DFT results

| Formula | Case | Method | Energy of formation [eV] |
|---|---|---|---|
| tugtupite (AlBeNa4Si4O12Cl) | neutral vacant Si site, 46-atom cell, from the pure elements | r²SCAN | 15.86 |